DFT results

Q: What does r2SCAN give for Nb3RuMo4 (P4/mmm)?
A: The lowest optical phonon at the zone centre (negative if imaginary) is 65.22 cm⁻¹.